DFT results

## MoS2 in P63/mmc, polytype 2H, shear plane (0001), shear direction [2-1-10], other σij = 0
r2SCAN+rVV10 results
strain normal to the shear plane at 8.8% shear strain: 1.2 %
strain normal to the shear plane at 10.5% shear strain: 1.5 %

## the gas-phase protolysis Ta(OH)3I2 + H2O → Ta(OH)4I + HI
PBE0-D3(BJ)//ωB97X-D3(BJ) results
remark: the same calculation in ωB97M-V missed its lab check on activation energies
ΔHTS (298 K, singlet, step 2 of 2, vs. separated reactants): -25.4 kJ/mol

## β-Si3N4, Ge_Si–Ge_Si center, net spin moment: 1 μB for charge -1, 0 μB for charge -2, metastable defect configuration for charge -1
DD-r2SCAN results
remark: it has rearranged away from the named sites; one charge is never the lowest (negative U); such values missed their lab check
lattice relaxation energy in charge state -1, starting from the relaxed structure of charge state -2: 1.25 eV
Huang–Rhys factor S for relaxation in charge state -1 from the geometry of charge state -2: 52
effective harmonic phonon energy of the q = -1 potential energy curve in the -1/-2 configuration coordinate diagram: 21 meV
lattice relaxation energy in charge state -2, starting from the relaxed structure of charge state -1: 1.58 eV
Huang–Rhys factor S for relaxation in charge state -2 from the geometry of charge state -1: 54
effective harmonic phonon energy of the q = -2 potential energy curve in the -1/-2 configuration coordinate diagram: 26 meV

## (100)-oriented Si0.5Ge0.5 with a 2×1 surface whose dimer atoms each carry one Cl, etch step (*Si)SiCl3 → *SiCl + SiCl2(g) (SiCl2 leaving; once the site has reacted with 2 HCl), Si with initial-state bonds to Cl at 2.04, 2.04 and 2.04 Å and to Si at 2.38 Å, 2.04 Å and 2.38 Å bonds cleaving, in a 1.22 nm² cell
HSE06-D3(BJ)//r2SCAN+rVV10 results
remark: r2SCAN+rVV10 missed its lab check on barriers; includes the strain of a crowded layer; may include the relief of strain in an etched pit; one random arrangement of the alloy
Ea,rev (from adsorbed products): 0.44 eV

## alpha-Al2O3, Y_Al–Zn_Al center, charge 0, spin 1/2, about C1 symmetry, nucleus: O with 3 Al at 1.87 to 1.98 Å, with the most spin
DFT-HSE06 results
oxygen-17 hyperfine interaction tensor eigenvalue closest to zero: 57.7 MHz
principal component of A(¹⁷O) with the second-largest magnitude: 57.9 MHz
¹⁷O principal hyperfine coupling constant (largest in magnitude): -268 MHz
core correction A1c to the ¹⁷O Fermi-contact hyperfine coupling: 91.6 MHz

## ordered Hf0.5Zr0.5O2 in Pc, Al_Hf–Ti_Hf center, polar orthorhombic phase, Hf and Zr in alternate (001) planes, charge -2, spin 1/2, about C1 symmetry, nucleus: Ti with 6 O at 1.98 to 2.19 Å, part of the defect and with the most spin
DD-PBE0 on HSE06 geometries results
integrated spin magnetization in the atom's Voronoi volume: 0.894 electrons

## AlH(CH3)2 adsorbed on Al-terminated RuAl(100) precovered with 2.5 Me-amd per nm², 1.61 nm² cell, Me-amd: N,N'-dimethylacetamidinate
rev-vdW-DF2 results
remark: this method missed its lab check on clean surfaces
adsorption energy E_ads (negative = bound): -1.72 eV

## wurtzite GaN, Cd_Ga–Fe_Ga center, charge -1, spin 5/2, about Cs symmetry, nucleus: Ga with 4 N at 1.94 to 1.95 Å, 3.17 Å from the atom with the most spin, mean of 2 alike, the lower in isotropic coupling's size of 2 such
PBEsol on HSE06 geometries results
remark: the isotropic part lacks core polarization
gallium-69 contact hyperfine constant: 9.50 MHz
⁶⁹Ga anisotropic hyperfine parameter b (A∥ = a + 2b): 1.03 MHz

## a Si vacancy near the interface of Si2N2O on Si(001), 2.3 Å into the Si from interface 1, at a site bonded to 4 Si
DFT-HSE06 results
remark: one site in one model; one charge is only metastable; a nearby site is lower; a lower state of another sort isn't counted; includes a wider rearrangement of the stack; this method missed its lab check; includes rebonding
vertical (Franck–Condon) transition level from charge state -1 to 0, above EV of Si: 0.62 eV
structural relaxation energy after vertical charging, q = -1 to q = 0: 1.02 eV
configuration coordinate displacement ΔQ for the 0/-1 transition: 17.5 amu^½ Å

## Pd2Al3 in P-3m1, freestanding NW (wire axis ∥ [10-10], D = 0.64 nm), 15-atom Al9Pd6 repeat unit, axial transport at 300 K
DFT-r2SCAN results
remark: not checked against measurements; partly reconstructed from the ideal cut
ballistic conductance: 3.32 G₀
ballistic conductance normalised to cross-sectional area: 0.789 ×10¹⁵ S/m²
area-normalized ballistic conductance relative to bulk: 1.44
electrical conductivity normalized to the bulk value for the same constant relaxation time: 0.762

## the reaction NiCp(NO)* → Ni(cyclo[CCHCHCHCH])(NO)* + H* on Al/Ni-terminated NiAl(110) precovered with 3.0 (Cp) per nm², 1.64 nm² cell
rev-vdW-DF2 results
remark: this method missed its lab check on clean surfaces' barriers; any barrier to entering the layer is left out
apparent activation energy relative to the gas-phase reactant: 0.25 eV

## dissociation of SiH2I2* into SiH2I* and I* on the Si-terminated NiSi2(111) surface precovered with 15.6 Si atoms/nm², supercell area of 1.15 nm²
harmonic transition-state theory on RPBE//rev-vdW-DF2 results
reactive sticking coefficient at 300 °C (log10): -12.0

## sphalerite-type CdTe, Hf_Cd center, charge +2, atom: Cd with 4 Te at 2.81 to 2.98 Å, 4.7 Å from the defect
DFT-r2SCAN results
ground-state Bader charge of Cd: 0.60 e
Bader charge difference Δq of Cd (defective minus pristine crystal): 0.00 e

## ZnInGaO4 in R3m, Ir_Zn center, ordered structure, charge state +3, phonon-carrier scattering neglected, defect concentration 1×10²⁰ cm⁻³, directionally averaged
r2SCAN + T-matrix and Boltzmann transport results
remark: this method missed its lab check on dopants that give free carriers; the defect's scattering is probably a little low; the real, disordered material conducts heat much less well
lattice thermal conductivity at 300 K with a boundary scattering length of 20 nm: 4.23 W/mK
lattice thermal conductivity at 300 K with a boundary scattering length of 100 nm: 6.53 W/mK
lattice thermal conductivity at 300 K with a boundary scattering length of 1000 nm: 10.6 W/mK

## monoclinic HfO2 in P21/c, C_O–S_O center, charge +1, spin 1/2, on the O site with 3 Hf at a mean 2.08 Å and the O site with 3 Hf at a mean 2.08 Å, about C1 symmetry, nucleus: Hf with 6 O at 2.04 to 2.29 Å and 1 S at 2.62 Å, 3.44 Å from the atom with the most spin
DD-PBE0 on HSE06 geometries results
integrated spin magnetization in the atom's Voronoi volume: 0.041 electrons

## hydrogen-passivated germanium (110) surface outside the reaction site, reaction F* + H* → HF(g) (recombinative desorption) at two top atoms that face each other across a trough (Ge-F and Ge-H), 1.36 nm² supercell
r2SCAN+rVV10 results
remark: not checked against measurements
reaction energy including product desorption: 2.09 eV
reaction energy ΔE before by-product desorption, products adsorbed: 1.86 eV
desorption energy of the volatile product: 0.22 eV

## bare diamond(100) with an (2×1) reconstruction of symmetric dimers, surface C atom (bonded to 3 C, and to Si of the adsorbate; 0.2 Å above the adsorbate-free surface's top heavy atom) beside reacted SiMe3Cl (split into C2H6ClSi (on C) and CH3 (on C)), surface coverage 0.99 nm⁻²
r2SCAN ΔSCF on r2SCAN+rVV10 geometries results
remark: its lab check passed, but had no case like this; other products may be lower
C 1s core ionization energy (relative to the vacuum level of the surface with no adsorbate, calibrated using one experimental peak): 290.21 eV
XPS chemical shift of C 1s from the substrate component: -0.74 eV
ΔBE_initial(C 1s) vs. substrate peak: -0.46 eV
C 1s XPS shift due to final-state effects, measured from the substrate's own peak: -0.28 eV

## a-InZnO (In:Zn = 1:5), O atom (bonded to 4 Zn; 2.57 Å from the defect) at an O vacancy holding one H (charge +1; as H on metal; the missing O was bonded to 2 In and 2 Zn; nearest metals Zn at 2.0 Å, Zn at 2.0 Å, In at 2.2 Å, In at 2.9 Å and Zn at 3.2 Å)
DFT-r2SCAN results
remark: such values missed their lab check; a learned potential made the glass
¹⁷O QCC (C_Q): 1.82 MHz
ηQ: 0.89

## ordered Mg0.125Zn0.875Se in F-43m, Si_Zn center, ordered alloy, 24g Wyckoff site, 4-fold Se coordination, average bond length 2.46 Å
DFT-HSE06 results
remark: a further charge may be stable
highest thermodynamically stable charge state: 2 e
lowest stable charge state: 0.00 e

## ZnF2(110) with an extra ZnF2 formula unit, reaction Zn* + PMe3(g) → Zn(PMe3)* at the added Zn atom (originally bonded to 5 F), 1.65 nm² supercell
r2SCAN+rVV10 results
remark: not checked against measurements; a state may be metastable
ligand uptake energy (negative = exothermic): -2.00 eV

## the reaction CH3CH2I* → C2H5* + I* on Ru(0001) precovered with 1.9 (Cp) per nm², 1.59 nm² cell
RPBE//rev-vdW-DF2 results
remark: the clean surface's cell may differ in width; further bonds break past the saddle
change in transition-state energy from the clean surface, with both energies relative to the gas: 0.33 eV

## bare θ-TaN(0001), ending in Ta, ordered monolayer of the thiol C6H6S (R-SH → RS* + ½ H2, R = phenyl), 4.48 molecules per nm², 2 per cell
optB88-vdW on rev-vdW-DF2 geometries results
remark: not checked against measurements; the uncoated surface has a lower, rebuilt form; a ring has leant over, and binds through its carbons
energy change per molecule on reaction of the gas with the uncoated surface (negative if energy is released): -3.20 eV

## the gas-phase ligand exchange TaI5 + BCl3 → TaClI4 + BCl2I
r2SCAN-D4//ωB97X-D3(BJ) results
remark: not checked against measurements
ΔHTS (298 K, singlet, step 2 of 2, vs. separated reactants): 22.8 kJ/mol

## one N atom on free-standing monolayer h-BN with a four-atom hole (one N and its three neighbours) whose 6 rim atoms are replaced by O, at its landing site
r2SCAN+rVV10 results
remark: within the noise
frozen-sheet ν̃_harm of the highest guest mode: 59 cm^-1
2nd highest harmonic wavenumber of the guest with the sheet frozen: 19 cm^-1
harmonic vibrational frequency of the guest, 3rd highest, sheet atoms fixed, negative = imaginary: -48 cm^-1